First-principles data

With r²SCAN, we obtain for an O atom (of a hydroxyl; neighbours Zn at 1.96 Å (which has 4 O), Zn at 2.01 Å (5 O); H at 0.968 Å; 0.97 Å from the defect) at an O vacancy holding two H (charge +2; as one H on metal and a hydroxyl; the missing O was bonded to 1 In, 1 Ga and 1 Zn; nearest metals In at 2.0 Å, Ga at 2.0 Å, Zn at 2.5 Å, Zn at 2.9 Å and Ga at 2.9 Å) in a-InGaZnO₄ (cooling rate 3 K/ps) (remark: not checked against measurements; a learned potential made the glass; without the cell's charged background, about 0.2 eV higher per unit of positive charge; with the core hole its sign may differ) an initial-state ΔBE(O 1s) vs. the O mean in the defect-free film of 0.45 eV and an initial-state oxygen 1s core-electron binding energy minus that of the same atom without the defect of 0.65 eV.